First-principles data

compound; space group; system; theory; result
ordered Mg0.25Cd0.25Zn0.5S; I-4, #82; P_S center; the study of a defect (r²SCAN+rVV10, against HSE06's band edges, with one trapped carrier's self-interaction removed); ΔHf of the defect at EF = E_VBM + Eg/2 in its most favorable growth limit 1.23 eV
KCuHgHfO4; P2/m, #10; Ni_Cu center; the study of a defect (r²SCAN, against HSE06's band edges); ΔHf of the defect at EF = E_VBM + Eg/2 in its most favorable growth limit 1.43 eV
BeAlAsTe; R3m, #160; H_i center; the study of a defect (r²SCAN, against HSE06's band edges); ΔHf of the defect at EF = E_VBM + Eg/2 in its most favorable growth limit 1.92 eV
LiAgAl2S4; I-4, #82; P_S center; the study of a defect (r²SCAN, against HSE06's band edges); ΔHf of the defect at EF = E_VBM + Eg/2 in its most favorable growth limit 1.30 eV
FeSi15H14; P3, #143; Mn_Fe center; the study of a defect (r²SCAN+rVV10, against HSE06's band edges); ΔHf of the defect at EF = E_VBM + Eg/2 in its most favorable growth limit -0.25 eV
calcium ferrite-type CaAl2O4; Pnma; interstitial Ag; the study of a defect (r²SCAN, against HSE06's band edges); "ΔHf of the defect at EF = E_VBM + Eg/2 in its most favorable growth limit 8.80 eV; mid-gap formation enthalpy ΔHf of the Ag interstitial (Δμ_Ag = 0 relative to the element) 8.80 eV"
LiGaZrSn2Ta2O13; C2221; interstitial H; the study of a defect (r²SCAN, against HSE06's band edges); ΔHf of the defect at EF = E_VBM + Eg/2 in its most favorable growth limit -0.16 eV
Ag3Al5S9; P1, #1; P_S center; the study of a defect (r²SCAN+rVV10, against HSE06's band edges); ΔHf of the defect at EF = E_VBM + Eg/2 in its most favorable growth limit -0.22 eV